tetragonal MnNb2O6 (space group P4_2/mnm, tetragonal), gap: HSE06, wavelength: 193, thickness: 500; r²SCAN+U with independent particles and HSE06's gap, at long wavelengths; long-wavelength refractive index (IPA): 2.41; long-wavelength birefringence in the independent-particle approximation: 0.001
tetragonal MgP2 (space group I4_122, tetragonal); r2SCAN meta-GGA; bulk modulus: 50 GPa
rhombohedral CdInSbTe (space group R3m, rhombohedral), start: r²SCAN, carriers: holes; G₀W₀@r²SCAN, with spin-orbit coupling where it matters, averaged at 300 K, over all directions; G₀W₀ mean hole effective mass mh*: 0.23 m_e
monoclinic Hf4S (space group P2/c, monoclinic); isotropic Eliashberg theory in r²SCAN; superconducting critical temperature Tc (isotropic Migdal–Eliashberg, r2SCAN): 0.9 K
orthorhombic Tm3S4 (001) surface (space group Pmmm, orthorhombic), another cut; r²SCAN+rVV10; γ_surf: 0.83 J/m2
Au3Sn2Sb (space group P63/mmc); r²SCAN+rVV10; magnetic moment per atom: 0.00 μ_B/atom
orthorhombic CoRhSe3 (space group Pna2_1, orthorhombic); r2SCAN meta-GGA; ρ_calc: 7.70 g/cm3; E_compound − E_competing phases: 52 meV per atom; cohesive energy: 3.94 eV/atom
orthorhombic Ca4ZnGa3 (space group Pmm2, orthorhombic); r2SCAN meta-GGA; modulus of rigidity: 23 GPa; Young's modulus of elasticity: 58 GPa